First-principles data

Task: estimate the HSE06 result for a neutral As-on-Pd antisite (site 2 of 3) in La2Pd4As3P (P-4m2) (40-atom cell, from the pure elements) (remark: doubtful: it includes the strain energy of another functional's geometry).
Answer: defect formation energy 2.02 eV

Task: estimate the LDA+U result for the (010) facet of monoclinic MnZnF<sub>4</sub> (P2<sub>1</sub>/c) (4.8 Å film) (remark: not the ground state).
Answer: IP 7.44 eV